(101) face of alpha-cristobalite SiO2 carrying 4.9 hydroxyls per square nanometre as single silanols, N atom (in C10H24MoN3; bonded to 2 C and Mo) of the adsorbed product of the step O-H* + Mo(NtBu)2(NMe2)2 → O-Mo(NtBu)2(NMe2)* + HNMe2, coverage = 0.61/nm2
functional: r²SCAN ΔSCF on r²SCAN+rVV10 geometries
remark: its lab check passed, but had no case like this; the product may have lower forms
N 1s BE (vs. E_vac of the adsorbate-free surface, one-point calibration to experiment): 403.96 eV

Si3N4(0001) (β phase, NH2: 6.0 nm⁻², NH: 6.0 nm⁻²), surface N atom (bonded to 2 H, and to O of the adsorbate; 1.1 Å above the adsorbate-free surface's top heavy atom) beside reacted O3 (split into O2 (on Si) and H2NO (with NH2 from the slab, with no bond to the surface)), coverage = 0.67/nm2
functional: HSE06 ΔSCF on r²SCAN+rVV10 geometries
remark: its lab check passed, but had no case like this; other products may be lower; less sure, as electrons probably drifted into a level that the hole pulls down
N 1s BE (vs. E_vac of the adsorbate-free surface, one-point calibration to experiment): 405.21 eV
N 1s binding energy shift relative to the substrate peak: 4.78 eV